Calculated properties

| Crystal | Symmetry | System | Functional | Computed band gap [eV] |
|---|---|---|---|---|
| IrNa$_2$F$_6$ | #162 | +0.5% biaxial strain in the (0001) plane | HSE06 | 2.07 |
| Zr$_6$TiY | #187 | - | r²SCAN | 0.00 |